Simulation summary

crystal & space group & case & method & result \\
\hline
C$_{10}$H$_{12}$CuN$_8$O & No. 2 & - & r2SCAN+rVV10 shifted to the HSE06 gap & refractive index at long wavelengths 1.78; electronic permittivity 3.17; refractive index at 589 nm 1.83; birefringence at long wavelengths 0.393; birefringence at 589 nm 0.429; Abbe number 22 \\
YVF$_6$ & No. 225 & - & r2SCAN+U & bulk over shear modulus 2.46; longitudinal sound speed 6.87 km/s; transverse sound speed 3.53 km/s; mean sound speed 3.95 km/s; Debye temperature 454 K; minimum lattice thermal conductivity 1.2 W/(m K) \\
C$_2$H$_8$NO$_5$P & No. 14 & - & r2SCAN+rVV10 & energy above hull 91 meV/atom; cohesive energy 4.35 eV/atom; density 1.73 g/cm³ \\
MgCrO(PO4) & C2/c & - & r2SCAN+U & electrons per atom (filled shells, Cr 3d) 4.0; band centre from the valence band top (filled shells, Cr 3d) -2.67 eV; electrons per atom (filled shells, P 3p) 1.1; band centre from the valence band top (filled shells, P 3p) -7.31 eV; electrons per atom (filled shells, O 2p) 5.1; band centre from the valence band top (filled shells, O 2p) -4.65 eV \\
ScAuZn$_4$ & No. 191 & - & r2SCAN & width of hyperbolic range 0.00 eV; mean interband ε2 from 800 to 2500 nm 51 \\
Ir$_3$Ga & No. 139 & - & r2SCAN & reflectance (450 nm) 59 %; reflectance (550 nm) 63 %; reflectance (633 nm) 62 %; reflectance (650 nm) 62 % \\
Zr$_5$MoRu$_4$ & No. 123 & - & r2SCAN & electrons per atom (filled shells, Zr 4d) 2.9; band centre from the Fermi level (filled shells, Zr 4d) -2.50 eV; electrons per atom (filled shells, Mo 4d) 5.4; band centre from the Fermi level (filled shells, Mo 4d) -1.52 eV; electrons per atom (filled shells, Ru 4d) 7.4; band centre from the Fermi level (filled shells, Ru 4d) -2.55 eV \\
Li$_3$AgCl$_4$ & No. 31 & - & r2SCAN & distance to the next valence band 0.00 eV \\
CsKCaH$_4$ & No. 107 & - & r2SCAN & formation energy -0.43 eV per atom \\
Y$_4$PdZn & No. 216 & - & r2SCAN & electrons per atom (filled shells, Y 4d) 2.1; band centre from the Fermi level (filled shells, Y 4d) -1.36 eV; electrons per atom (filled shells, Pd 4d) 9.2; band centre from the Fermi level (filled shells, Pd 4d) -3.74 eV; electrons per atom (filled shells, Zn 3d) 9.9; band centre from the Fermi level (filled shells, Zn 3d) -6.89 eV \\
Au$_2$SnBi & No. 166 & 119Sn Mössbauer spectrum & r2SCAN & isomer shift against CaSnO3 or SnO2 (Sn) 2.32 mm/s; quadrupole splitting (Sn) -0.36 mm/s; field gradient Vzz (Sn) 4.29 ×10²¹ V/m²; field gradient's asymmetry (Sn) 0.00 \\
V$_4$Ge$_2$CN & No. 164 & - & r2SCAN & formation energy -0.67 eV per atom \\
CaMn4S8 & R-3m & - & r2SCAN & mean Bader basin volume (Ca) 14.1 Å³; mean Bader basin volume (Mn) 9.4 Å³; mean Bader basin volume (S) 27.7 Å³ \\
Rb$_2$Zn(N$_3$)$_4$ & No. 29 & - & HSE06 & theoretical least direct gap 5.27 eV; theoretical band gap with spin-orbit coupling 5.27 eV \\
Ba$_3$SrMg & No. 12 & - & r2SCAN & mean Bader basin volume (Ba) 47.7 Å³; mean Bader basin volume (Sr) 70.4 Å³; mean Bader basin volume (Mg) 60.4 Å³ \\
Ca$_2$AgO$_2$(AsO$_4$) & No. 36 & - & r2SCAN shifted to the HSE06 gap & refractive index at long wavelengths 1.93; electronic permittivity 3.73; refractive index at 589 nm 2.02; birefringence at long wavelengths 0.354; birefringence at 589 nm 0.458; Abbe number 12 \\
C6H16Cu2F4N2O6P2 & P21/c & - & r2SCAN+rVV10 & elastic constant (C44) 14.2 GPa; elastic constant (C55) 7.7 GPa; elastic constant (C66) 5.9 GPa; elastic constant (C15) 4.4 GPa; elastic constant (C25) -2.0 GPa; elastic constant (C35) -0.3 GPa \\
SbSeF & No. 156 & - & r2SCAN + SOC & valence spin splitting 94 meV; conduction spin splitting 21 meV; conduction spin splitting coefficient α 0.62 eV Å \\
CsTlRuCl$_6$ & No. 149 & - & r2SCAN+rVV10 & electron mass (in the ab plane) 11 m_e; electron mass (along c) 3.7 m_e \\
BaGeAs$_2$ & No. 122 & - & r2SCAN+rVV10 shifted to the HSE06 gap & refractive index at long wavelengths 3.32; electronic permittivity 11.0; refractive index at 589 nm 4.11; birefringence at long wavelengths 0.405; birefringence at 589 nm 0.686; onset of direct absorption at 1 per μm 1.40 eV \\
BaMgIn$_2$ & No. 166 & - & r2SCAN & bulk modulus 33 GPa \\
LaV$_2$Al$_{20}$ & No. 227 & - & r2SCAN & states at the Fermi level per eV per atom of its element (La 5d) 0.44; states at the Fermi level per eV per atom of its element (La 4f) 0.22; states at the Fermi level per eV per atom of its element (V 3d) 0.73; states at the Fermi level per eV per atom of its element (Al 3p) 0.19 \\
Sc12Cu5Sn & Immm & - & r2SCAN & electrons per atom (filled shells, Sc 3d) 1.9; band centre from the Fermi level (filled shells, Sc 3d) -1.34 eV; electrons per atom (filled shells, Cu 3d) 9.6; band centre from the Fermi level (filled shells, Cu 3d) -3.63 eV; electrons per atom (filled shells, Sn 5s) 1.4; band centre from the Fermi level (filled shells, Sn 5s) -7.97 eV \\
Ca$_4$LaTe$_5$ & No. 139 & - & r2SCAN+rVV10 & colour CIELAB (L*) 50; colour CIELAB (a*) 1; colour CIELAB (b*) -11; colour CIELAB (C*) 11 \\